Simulation summary

Calculations on a polycrystalline L12 Al3Sc interconnect line with no liner (trench twice as deep as wide, 295 K, diffuse walls, grains as long as the conductor is wide) with LAK + a Boltzmann-Landauer line model (remark: not checked against measurements; some of the line model's inputs missed their lab checks; the grain boundaries' resistance may depend on the cell) yield a R/L (w_trench = 8 nm) of 3260 Ω/μm, a R/L (w_trench = 10 nm) of 1730 Ω/μm, a R/L (w_trench = 15 nm) of 560 Ω/μm, a R/L (w_trench = 20 nm) of 255 Ω/μm and a R/L (w_trench = 50 nm) of 23.7 Ω/μm.
Calculations on a polycrystalline bcc W interconnect line with a 1 nm nonconducting liner (trench twice as deep as wide, 295 K, diffuse walls, grain length a third of the conductor's width) with LAK + a Boltzmann-Landauer line model (remark: not checked against measurements; some of the line model's inputs missed their lab checks) yield a R/L (w_trench = 12 nm) of 2970 Ω/μm.
With PBEsol + a Boltzmann-Landauer line model, we obtain for a polycrystalline CsCl-type RhAl interconnect line with no liner (trench twice as deep as wide, 295 K, diffuse walls, grains as long as the conductor is wide) (remark: not checked against measurements; some of the line model's inputs missed their lab checks; the grain boundaries' resistance may not be converged) a R/L (w_trench = 8 nm) of 5540 Ω/μm, a R/L (w_trench = 10 nm) of 2890 Ω/μm, a R/L (w_trench = 15 nm) of 893 Ω/μm, a R/L (w_trench = 20 nm) of 392 Ω/μm and a R/L (w_trench = 50 nm) of 30.4 Ω/μm.
With PBEsol + SOC + a Boltzmann-Landauer line model, we obtain for an fcc polycrystalline Au interconnect with a 1 nm dielectric liner (trench twice as deep as wide, 295 K, diffuse walls, grain length three times the conductor's width) (remark: not checked against measurements; some of the line model's inputs missed their lab checks; the grain boundaries' resistance may not be converged; the grain boundaries' resistance may depend on the cell) a R/L (w_trench = 12 nm) of 413 Ω/μm.
With PBEsol + a Boltzmann-Landauer line model, we obtain for a polycrystalline fluorite CoSi2 interconnect line with a 1 nm nonconducting liner (trench twice as deep as wide, 295 K, diffuse walls, no grain boundaries) (remark: not checked against measurements; some of the line model's inputs missed their lab checks) a R/L (w_trench = 12 nm) of 660 Ω/μm.
Calculations on a polycrystalline C11b MoSi2 interconnect line with a 0.5 nm nonconducting liner (trench twice as deep as wide, 295 K, diffuse walls, grains as long as the conductor is wide) with LAK + a Boltzmann-Landauer line model (remark: not checked against measurements; some of the line model's inputs missed their lab checks; the grain boundaries' resistance may depend on the cell; the grain boundaries' resistance may not be converged) yield a R/L (w_trench = 8 nm) of 59400 Ω/μm, a R/L (w_trench = 10 nm) of 28800 Ω/μm, a R/L (w_trench = 15 nm) of 8030 Ω/μm, a R/L (w_trench = 20 nm) of 3320 Ω/μm and a R/L (w_trench = 50 nm) of 219 Ω/μm.
With PBEsol + a Boltzmann-Landauer line model, we obtain for an fcc polycrystalline Ir interconnect with a 0.5 nm dielectric liner (trench twice as deep as wide, 295 K, diffuse walls, grains as long as the conductor is wide) (remark: not checked against measurements; some of the line model's inputs missed their lab checks) a R/L (w_trench = 8 nm) of 1510 Ω/μm, a R/L (w_trench = 10 nm) of 781 Ω/μm, a R/L (w_trench = 15 nm) of 249 Ω/μm, a R/L (w_trench = 20 nm) of 116 Ω/μm and a R/L (w_trench = 50 nm) of 12.2 Ω/μm.
Calculations on a polycrystalline fluorite NiSi2 interconnect line with a 1 nm nonconducting liner (trench twice as deep as wide, 295 K, diffuse walls, grain length a third of the conductor's width) with PBEsol + a Boltzmann-Landauer line model (remark: not checked against measurements; some of the line model's inputs missed their lab checks; the grain boundaries' resistance may not be converged) yield a R/L (w_trench = 12 nm) of 5100 Ω/μm.
Calculations on a polycrystalline hcp Ru interconnect line with a 1 nm nonconducting liner (trench twice as deep as wide, 295 K, diffuse walls, grain length a third of the conductor's width) with r2SCAN + a Boltzmann-Landauer line model (remark: not checked against measurements; some of the line model's inputs missed their lab checks; the functionals differ widely on the bulk resistivity; the grain boundaries' resistance may not be converged) yield a R/L (w_trench = 12 nm) of 1370 Ω/μm.
Calculations on a polycrystalline IrAl (CsCl structure) interconnect line with a 1 nm insulating liner (trench twice as deep as wide, 295 K, diffuse walls, grain length three times the conductor's width) with PBEsol + a Boltzmann-Landauer line model (remark: not checked against measurements; some of the line model's inputs missed their lab checks; the grain boundaries' resistance may not be converged) yield a R/L (w_trench = 12 nm) of 2050 Ω/μm.
Calculations on a polycrystalline CsCl-type RuAl interconnect line with no liner (trench twice as deep as wide, 295 K, diffuse walls, grains as long as the conductor is wide) with LAK + a Boltzmann-Landauer line model (remark: not checked against measurements; some of the line model's inputs missed their lab checks; the grain boundaries' resistance may not be converged; a grain boundary is taken without spin, though a magnetic state lies lower; another form of a grain boundary would change it) yield a R/L (w_trench = 8 nm) of 2600 Ω/μm, a R/L (w_trench = 10 nm) of 1410 Ω/μm, a R/L (w_trench = 15 nm) of 475 Ω/μm, a R/L (w_trench = 20 nm) of 225 Ω/μm and a R/L (w_trench = 50 nm) of 23.8 Ω/μm.
Calculations on a polycrystalline C11b WSi2 interconnect line with a 1 nm nonconducting liner (trench twice as deep as wide, 295 K, diffuse walls, no grain boundaries) with PBEsol + SOC + a Boltzmann-Landauer line model (remark: not checked against measurements; some of the line model's inputs missed their lab checks) yield a R/L (w_trench = 12 nm) of 2050 Ω/μm.
With LAK + a Boltzmann-Landauer line model, we obtain for a polycrystalline θ-CuAl2 interconnect line with a 0.5 nm nonconducting liner (trench twice as deep as wide, 295 K, diffuse walls, grains as long as the conductor is wide) (remark: not checked against measurements; some of the line model's inputs missed their lab checks; the grain boundaries' resistance may not be converged) a R/L (w_trench = 8 nm) of 2520 Ω/μm, a R/L (w_trench = 10 nm) of 1290 Ω/μm, a R/L (w_trench = 15 nm) of 402 Ω/μm, a R/L (w_trench = 20 nm) of 183 Ω/μm and a R/L (w_trench = 50 nm) of 18.0 Ω/μm.